DFT results

Rb2O6IBr (R3m), neutral I interstitial, 30-atom cell, from the pure elements by r²SCAN+rVV10 (remark: doubtful: it includes the strain energy of another functional's geometry) -> formation energy 1.67 eV
Ag2Mg4Ga2Se3S5 (P1) by GGA-PBEsol -> energy of mixing from AgMg2GaS4 and AgMg2GaSe4 in the Pmn21 structure 1.585 meV/atom
D019 NbCo3, (0001) face, 8.3 Å film by GGA-PBE -> density of states within about 0.2 eV of the Fermi level 1.802 states/eV per atom
hafnium titanate (HfTiO4) (P2/c), (001) face, 7.6 Å film by GGA-PBEsol -> mean distance to the nearest neighbour 1.938 Å, distance between the film's outermost nuclei 5.986 Å, shortest distance between two atoms 1.878 Å
WSiC2 (P3m1), neutral interstitial Li (Li_i), 32-atom cell, from the pure elements by PET-OMat-S (machine-learned potential) -> formation energy 0.72 eV
SnGe (R-3m), Ga dopant on a Sn site (GaSn), 1 in 14 by optB88-vdW -> density of states within about 0.4 eV of the Fermi level 0.147 states/eV per atom
SrCdGeTe4 (P-42m), (100) face, 12.6 Å film by PBEsol+D3 -> electron affinity 4.80 eV
WMoSe2Te2 (Pmn21), ultrathin sheet, 3 layers by PBE+D3(BJ) -> cleavage energy 0.61 J/m²